First-principles data

formula & case & theory & remark & result \\
\hline
uncovered W(110) substrate & one impact of a neutral 25 eV F atom, normal incidence, impact parameters 0.87 Å to top-layer W and 0.84 Å to W at depth 2.1 Å, slab at 0 K, depth measured from the topmost host atom, positive inward & r2SCAN molecular dynamics & one trajectory, not a mean & kinetic energy of the slab (at 21.4 fs) 4.64 eV; kinetic energy of the slab (at 26.1 fs) 5.53 eV; kinetic energy of the slab (at 34.9 fs) 5.88 eV; kinetic energy of the slab (at 39.1 fs) 5.21 eV; kinetic energy of the slab (at 43.3 fs) 4.49 eV; kinetic energy of the slab (at 52.1 fs) 3.23 eV \\
adsorbate-free buckled-dimer Si(100)-p(2×2) surface & one impact of a neutral 15 eV Ar atom, normal incidence, aimed 0.1 Å from the topmost Si atom, impact parameters 0.10 Å to top-layer Si and 1.82 Å to Si lying 1.4 Å below the top, slab temperature 0 K, depth measured from the topmost host atom (negative above it) & r2SCAN molecular dynamics & one trajectory, not a mean & kinetic energy of the slab (at 474.9 fs) 3.87 eV; kinetic energy of the slab (at 516.9 fs) 4.29 eV \\
uncovered Pt(111) substrate & one impact of a neutral 6.8 eV Xe atom, 30° off-normal incidence, aimed along a line 1.18 Å from one top-layer Pt atom and 1.58 Å from another, substrate temperature 0 K, depths relative to the highest substrate atom, negative above it & r2SCAN molecular dynamics & one trajectory, not a mean & kinetic energy of the slab (at 1.3 fs) 0.00 eV; kinetic energy of the slab (at 24 fs) 0.00 eV; kinetic energy of the slab (at 44.4 fs) 0.00 eV; kinetic energy of the slab (at 65.1 fs) 0.01 eV; kinetic energy of the slab (at 88.1 fs) 0.37 eV; kinetic energy of the slab (at 93.9 fs) 0.83 eV \\